Calculated properties

amorphous Ga-Zn oxide (Ga:Zn = 1:1), Ga atom (bonded to 4 O; 2.71 Å from the defect) at interstitial H (charge +1; as a hydroxyl; nearest metals Ga at 2.4 Å, Zn at 2.4 Å, Ga at 2.7 Å, Ga at 2.7 Å and Zn at 2.9 Å); r2SCAN meta-GGA (remark: such values missed their lab check; a learned potential made the glass; includes a lasting rearrangement of the glass); quadrupole coupling C_Q of ⁷¹Ga: 13.6 MHz; field-gradient asymmetry η: 0.72
amorphous GaZnO_x (Ga/Zn = 5/1), Ga atom (bonded to 4 O at 1.83 to 1.93 Å), defect-free, quenched sample 8; HSE06 on r²SCAN geometries (remark: such values missed their lab check; a learned potential made the glass; the sign means little, as η is near 1); quadrupole coupling C_Q of ⁷¹Ga: 19.1 MHz
Si vacancy with added H near the interface of SiO2 on Si(001) (model 3), 3.4 Å into the Si from interface 1; HISS (remark: one site in one model; includes a wider rearrangement of the stack; its rebonding leaves an atom further out short of a bond; the same calculation in HSE06 missed its lab check); transition level above valence band of Si (+1/0): 0.39 eV; transition level above valence band of Si (0/-1): 1.16 eV
amorphous In-Ga-Zn oxide (In:Ga:Zn = 1:2:1), O atom (bonded to 1 Ga and 2 Zn; 2.77 Å from the defect) at an O vacancy (charge 0; the missing O was bonded to 1 In, 1 Ga and 1 Zn; nearest metals Ga at 1.7 Å, Zn at 1.7 Å, In at 2.9 Å, Ga at 3.1 Å and Ga at 3.2 Å); HSE06 on r²SCAN geometries (remark: such values missed their lab check; a learned potential made the glass; includes a lasting rearrangement of the glass); quadrupole coupling C_Q of ¹⁷O: 4.71 MHz
bulk CuCl in F-43m, etch reaction CuCl(s) + iPrOH(g) → Cu(OiPr)(g) + HCl(g); ωB97M-V//r²SCAN+rVV10 (remark: only r2SCAN+rVV10 has a lab check's verdict); overall reaction energy per atom removed: 3.77 eV
I-substituted 2H-MoSe$_{2}$ (P63/mmc, 1% of Se replaced, N_I = 3.2×10²⁰ cm⁻³), bulk layered crystal, periodic array of neutral dopants, at the undoped r2SCAN+rVV10 lattice, no spin-orbit coupling; r²SCAN on r²SCAN+rVV10 geometries (remark: not checked against measurements); shift of the valence band edge on doping (aligned at the host's cores): -0.011 eV; spectral weight kept by the valence band edge: 99 %; share of the valence band edge on I: 0.1 %; spin splitting of the valence band edge (minority minus majority): 0.004 eV; shift of the conduction band edge on doping (aligned at the host's cores): -0.056 eV; spectral weight kept by the conduction band edge: 79 %
amorphous InGaO_x (In/Ga = 2/1), In atom (bonded to 5 O at 2.03 to 2.23 Å), defect-free, quenched sample 5; r2SCAN meta-GGA (remark: such values missed their lab check, which had only other elements; a learned potential made the glass; the sign means little, as η is near 1); quadrupole coupling C_Q of ¹¹⁵In: 52 MHz; field-gradient asymmetry η: 0.99
InGaZnO4 in P2/m, W on In's site next to interstitial F, with its cations ordered, on the In site with 6 O neighbours at a mean 2.19 Å, net spin 0 μB at charge +2 and 1 μB at charge +1, in a metastable form at charge +1; HSE06 hybrid DFT; transition level above valence band (+2/+1): 2.35 eV; transition level below conduction band (+2/+1): 0.67 eV
gaseous ZrCpH3, name: (cyclopentadienyl)trihydridozirconium; binary-encounter-Bethe (BEB) theory on G0W0 levels//ωB97X-D3(BJ) (remark: not checked against measurements); peak total electron-impact ionization cross section: 18.2 Å²; electron energy at the peak of the ionization cross section: 68 eV
AlAs in F-43m, Mn on Al's site at the Al core of the perfect 60° dislocation, Burgers vector 1/2⟨110⟩, line along ⟨110⟩, glide plane (111), core structure: glide set, with a 5/7 ring and a single period, one defect per 16.1 Å of line; HSE06 on r²SCAN geometries (remark: the same calculation in r2SCAN missed its lab check in Si; includes the potential of a charged line, which depends on the cell); binding energy to the dislocation (positive if they attract, Fermi level 0.43 eV above the valence band): 1.25 eV; binding energy to the dislocation (positive if they attract, Fermi level 1.48 eV above the valence band): 0.66 eV
C(CCH$_{2}$)CHCHCHCH ring adsorbed on Co/Si-terminated CoSi$_{2}$(110); detailed balance with unit sticking on rev-vdW-DF2 (remark: this method missed its lab check on binding energies); log10 of the desorption rate constant in s⁻¹ (200 °C): -11.1; log10 of the desorption rate constant in s⁻¹ (300 °C): -5.7; log10 of the desorption rate constant in s⁻¹ (400 °C): -1.9
beta-gallium sesquioxide in C2/m, S–C defect pair (SO–CO), charge +1, spin 1/2, on the O site with 3 Ga at a mean 1.91 Å and the O site with 3 Ga at a mean 1.91 Å, about C1 symmetry, nucleus: Ga with 5 O at 1.92 to 2.09 Å and 1 S at 2.35 Å, 3.32 Å from the atom with the most spin; HSE06 hybrid DFT (remark: this charge is never the stable one; the isotropic part lacks core polarization); principal ⁶⁹Ga hyperfine value (smallest in size): 45.3 MHz; principal ⁶⁹Ga hyperfine value (middle in size): 45.4 MHz; principal ⁶⁹Ga hyperfine value (largest in size): 55.3 MHz
amorphous Al$_{2}$O$_{3}$ capped with amorphous ZrO$_{2}$, O atom (bonded to 3 Zr at 2.07 to 2.15 Å; 2.5 Å from the defect's centre; 0.6 Å into the amorphous ZrO2 from the interface) at an O vacancy (charge -2; 1.9 Å into the amorphous ZrO2 from the interface) in a stack; HSE06 hybrid DFT (remark: one small model of the interface; the atoms were relaxed in a higher electronic state); intrinsic-atomic-orbital (IAO) charge of O (ground state): -0.75 e
alpha-Al2O3 in R-3c, C on Al's site next to Mg on Al's site, charge +2, spin 1, about C1 symmetry, nucleus: O with 4 Al at 1.88 to 2.05 Å, 4.47 Å from the atom with the most spin; HSE06 hybrid DFT; principal ¹⁷O hyperfine value (smallest in size): 1.52 MHz; principal ¹⁷O hyperfine value (middle in size): 1.73 MHz; principal ¹⁷O hyperfine value (largest in size): -46.1 MHz; core-polarization part of the isotropic ¹⁷O hyperfine coupling: 13.3 MHz
InP(110) at zero adsorbate coverage, etch step *InF + HF(g) → *InF-F + H (on 1 P), where F is shared with In (HF splitting its H-F bond; once the site has reacted with 1 HF), 1.47 nm² cell; transition-state theory on ωB97M-V//r²SCAN+rVV10 (remark: not checked against measurements; a barrierless path may exist; a higher saddle may lie on the way; a lower path may exist); log10 of the rate of crossing the barrier in s⁻¹ (from the gas at 1 Torr, per free site, 600 °C): 4.8; log10 of the rate constant of crossing the barrier in s⁻¹ (from the adsorbed state, 25 °C): 0.6; log10 of the rate constant of crossing the barrier in s⁻¹ (from the adsorbed state, 250 °C): 6.2; log10 of the rate constant of crossing the barrier in s⁻¹ (from the adsorbed state, 600 °C): 9.2
otherwise clean Si(001)-(2×1) surface, reaction CH3* + H* → CH4(g) (recombinative desorption) at facing atoms of two dimer rows (Ge-CH3 and Ge-H), 2.36 nm² cell; RPBE//r²SCAN+rVV10 (remark: r2SCAN+rVV10 missed its lab check on barriers; a bare dimer is flat rather than buckled in some state; a state with two lone dangling bonds may have a lower, spin-polarized form; its electronic state is in doubt); reverse barrier (from the adsorbed products): 1.25 eV
gaseous Ru(OH)F4; PW6B95-D3(BJ)//ωB97X-D3(BJ); energy of the doublet relative to the quartet: 18.8 kJ/mol
gas-phase adduct of Ta(CH$_{3}$)$_{2}$Cl$_{3}$ with HCl preceding protonolysis to Ta(CH$_{3}$)Cl$_{4}$ and CH$_{4}$, singlet; r²SCAN-D4//ωB97X-D3(BJ) (remark: not checked against measurements); enthalpy at 298 K relative to the separated reactants: -11.3 kJ/mol
interstitial O in amorphous In-Ga oxide (In:Ga = 1:1), mean over sites; r2SCAN meta-GGA (remark: a learned potential made the glass; not checked against measurements; it may sooner change its charge at some sites; a lower hop is often missed); lowest single-hop barrier (charge -2, the spare oxide ion moves on): 0.85 eV
Si$_{44}$O$_{66}$ model of amorphous SiOₓ with x = 1.5, reaction Si-Si + HCl → Si-Cl + H-Si of one molecule with one Si-Si bond, lowest found in a search over such bonds; PBE0-D3(BJ) on r²SCAN+rVV10 geometries (remark: the same calculation in r2SCAN+rVV10 missed its lab check on reaction energies; the glass is a bond-switching model); reaction energy (from the free gas and the empty glass, negative if favourable): -1.06 eV
amorphous GaZnO_x (Ga/Zn = 1/2), O atom (of a hydroxyl; neighbours Zn at 2.01 Å (which has 4 O), Zn at 2.04 Å (4 O), Zn at 2.05 Å (4 O); H at 0.969 Å; 0.97 Å from the defect) at interstitial H (charge +1; as a hydroxyl; nearest metals Zn at 2.4 Å, Zn at 2.5 Å, Zn at 2.6 Å, Zn at 3.2 Å and Zn at 3.2 Å); LAK with a full core hole on r²SCAN geometries (remark: such values missed their lab check; a learned potential made the glass); shift of the onset of the O K-edge absorption (relative to the same atom without the defect): 1.63 eV; shift of the centroid of the O K-edge absorption (relative to the same atom without the defect): 0.81 eV
In-Ga-Zn oxide (amorphous, 5:1:3 metal atomic ratio), Zn atom (bonded to 5 O at 2.00 to 2.48 Å), defect-free, quenched sample 6; HSE06 on r²SCAN geometries (remark: such values missed their lab check; a learned potential made the glass); quadrupole coupling C_Q of ⁶⁷Zn: 9.8 MHz
rearranged form of bare C54-TiSi$_{2}$(001), after adsorbing 15.3 Br per nm², 1.57 nm² cell; RPBE//r²SCAN+rVV10 (remark: a lower structure may exist; a rebuilt layer, which a real surface needn't reach; r2SCAN+rVV10's magnetism here may be an artefact); work function: 4.58 eV; change in work function from the unmodified surface: 0.28 eV
diffusion of the pair of substitutional Ta and a vacancy on Si sites in bulk fluorite NiSi2; RPBE (remark: not checked against measurements); migration barrier: 1.52 eV
4-layer stack of GaS in AbbA CaaC BccB CbbC stacking, sites lettered from the bottom, anions in capitals; optB86b-vdW (remark: not checked against measurements; this method probably binds layers somewhat too strongly); interlayer binding energy (per interface): 19.23 meV/Å²
4H-SiC in P63mc, Mg on Si's site next to Si on C's site, 4H polytype, charge -1, spin 1/2, on the quasi-cubic site of C and the quasi-cubic site of Si, about C3v symmetry, nucleus: Si with 4 C at 1.90 to 1.91 Å, 3.26 Å from the atom with the most spin; r²SCAN on HSE06 geometries; net spin on the atom (in its Voronoi cell): 0.004 electrons
HCl-assisted oxidation by H$_{2}$O$_{2}$ in water of the Si-Ge bond in a Si(OH)$_{3}$-GeH$_{3}$ cluster representing SiGe, 3 further explicit waters, etchant at 1 mol/L, its parts already together, multistep oxidation; ωB97M-V/C-PCM//B3LYP-D4 (remark: this method missed its lab check; the change with temperature is unreliable; ωB97M-V's barriers for Ge and SiGe are far above those from measured etch rates); log10 of the Eyring rate per bond in s⁻¹ (80 °C, 1 mol/L of preassociated etchant): -1.7
N$_{2}$H$_{4}$* → 2 NH$_{2}$* step on Mo(110) bearing an adlayer of 1.1 C$_{6}$H$_{6}$/nm², 1.75 nm² cell; harmonic transition-state theory on optB88-vdW//rev-vdW-DF2 (remark: the same calculation in rev-vdW-DF2 missed its lab check on clean surfaces' barriers); log10 of the forward rate constant in s⁻¹ (200 °C): 10.3; log10 of the forward rate constant in s⁻¹ (300 °C): 10.8; log10 of the forward rate constant in s⁻¹ (400 °C): 11.2; log10 of the backward rate constant in s⁻¹ (300 °C, per site at unit coverages): -14.5
amorphous InGaO_x (In/Ga = 1/5), 108 O atoms, defect-free, quenched sample 3; HSE06 on r²SCAN geometries (remark: such values missed their lab check; a learned potential made the glass); mean size of the quadrupole coupling C_Q of ¹⁷O (over all): 5.36 MHz; mean size of the quadrupole coupling C_Q of ¹⁷O (over the 3 bonded to 2 metals): 5.83 MHz; mean size of the quadrupole coupling C_Q of ¹⁷O (over the 97 bonded to 3 metals): 5.53 MHz; mean size of the quadrupole coupling C_Q of ¹⁷O (over the 8 bonded to 4 metals): 3.14 MHz
α-cristobalite SiO2(101) with 4.9 single silanols per nm², etch step (*O)3Si(OH) + HF(g) + HF(g) → (*O)3SiF + HF(g) + H2O(g) (HF replacing OH, with a second HF as the proton's relay), 1.63 nm² cell; r²SCAN+rVV10 (remark: not checked against measurements); co-adsorption energy of both molecules before reaction (negative if bound): -1.37 eV
F-covered HfN(100) at a coverage of 2.5 F atoms/nm², starting from the clean surface, 0.81 nm² cell; r²SCAN+rVV10; mean Bader charge before the modification (surface Hf bonded to 1 F of the added atoms): 2.04 e; mean Bader charge after the modification (surface Hf bonded to 1 F of the added atoms): 2.38 e; mean length of the intact back bonds to N before the modification (surface Hf bonded to 1 F of the added atoms): 2.238 Å; mean length of the intact back bonds to N after the modification (surface Hf bonded to 1 F of the added atoms): 2.293 Å
amorphous GaZnO_x (Ga/Zn = 2/1), O atom (neighbours Ga at 1.86 Å (which has 4 O), Zn at 1.95 Å (3 O), Zn at 2.10 Å (4 O), Zn at 2.13 Å (4 O); 2.48 Å from the defect) at an O vacancy holding one H (charge +1; as H on metal; the missing O was bonded to 2 Ga and 1 Zn; nearest metals Zn at 1.9 Å, Ga at 2.0 Å, Ga at 2.5 Å, Ga at 3.1 Å and Ga at 3.2 Å); r²SCAN ΔSCF (remark: not checked against measurements; a learned potential made the glass; without the cell's charged background, about 0.2 eV higher per unit of positive charge); core-level O 1s binding-energy shift (relative to its element's mean in the defect-free film): 0.55 eV